First-principles data

Task: estimate the PBEsol result for Mn substituting for Zn (site 1 of 4) in MgZn2O3 (P3m1) (1 in 12).
Answer: total spin magnetic moment of the cell 4.997 Bohr magnetons and largest local spin magnetic moment μ_spin 4.273 Bohr magnetons

Q: What does PBE give for the yttrium scandium nitride YScN2 (C2/m)?
A: The lattice parameter a is 11.06 Å, the b lattice parameter is 3.339 Å and the lattice parameter c is 5.801 Å.

Task: estimate the LDA result for the (1 1 0) surface of ordered Hf0.5Ti0.5N (P4/mmm) (d_slab = 8.7 Å).
Answer: average distance from each atom to its closest neighbor 2.074 Å, vertical distance between the film's topmost and bottommost nuclei 6.622 Å and closest atom–atom distance 1.950 Å

Task: estimate the r2SCAN result for a neutral vacant tantalum site in hafnium tantalum niobium carbide HfTa2NbC4 (C2/m) (32-atom supercell).
Answer: average DOS within approximately ±0.4 eV of the Fermi level 0.234 states/eV per atom

Task: estimate the PBEsol result for the (1 0 0) surface of platinum palladium silicide PtPdSi2 (Pmn2_1) (d_slab = 8.8 Å).
Answer: average distance from each atom to its closest neighbor 2.380 Å, vertical distance between the film's topmost and bottommost nuclei 7.012 Å and closest atom–atom distance 2.336 Å

Task: estimate the revPBE result for the (100) surface of Cd5Se4Te (I-4m2) (6.7 Å film).
Answer: electron affinity χ 3.90 eV

Q: What does PBE give for Li2NbBiO6 (R-3) (remark: doubtful: it includes the strain energy of another functional's geometry)?
A: The enthalpy of formation is -1.81 eV atom⁻¹.

Q: What does PBEsol give for a neutral vacant magnesium site in ordered Mg0.25Zn0.75O (Pm-3m) (32-atom supercell)?
A: The avg. 1NN radial relaxation around the defect (+ outward, − inward) is 0.118 Å and the largest host-atom relaxation distance is 0.118 Å.